Calculated properties

At the r²SCAN level, an O vacancy near the interface of amorphous Al2O3 on amorphous In3GaZn2O8 (6.8 Å into the amorphous In3GaZn2O8 from interface 1, at a site bonded to 1 Ga + 1 In + 2 Zn, Fermi level at the VBM of amorphous In3GaZn2O8, against O2 molecules) (remark: one site in one model; includes a wider rearrangement of the stack; not converged with the cell's size; not checked against measurements) shows a ΔH_f (q = +1) of 1.85 eV and a ΔH_f (q = 0) of 3.20 eV.
According to HSE06, N on O's site in amorphous In-Zn oxide (In:Zn = 5:1) (at an O site originally bonded to In at 2.04 Å, In at 2.07 Å, In at 2.11 Å, Fermi level at the conduction band minimum, against ½N2 and ½O2) (remark: a learned potential made the glass; not checked against measurements, and a related check on crystals missed; a single hole may be bound too weakly; one site in one model) has a charged-state formation energy (q = 0) of 4.71 eV.
According to r²SCAN+rVV10//rev-vdW-DF2, CH2NH2 adsorbed on Al-terminated θ-CuAl2(001) (remark: the same calculation in rev-vdW-DF2 missed its lab check) has a formation energy w.r.t. CH4(g) + NH3(g) + H2(g) of 0.39 eV.
At the HISS level, one excess H2O in molecular or dissociated (2 OH) form in a-InGaZnO (In/Ga/Zn = 1/2/1) (at a site beside a void where it rests at charge 0 as two hydroxyls, with O bonded to In at 2.12 Å, In at 2.13 Å, and O bonded to Ga at 1.92 Å, Ga at 1.99 Å, Fermi level at the conduction band minimum, against water vapour) (remark: a learned potential made the glass; not checked against measurements, and a related check on crystals missed; without dispersion; one site in one model; includes a lasting rearrangement of the glass) shows a charged-state formation energy (q = 0) of -1.38 eV.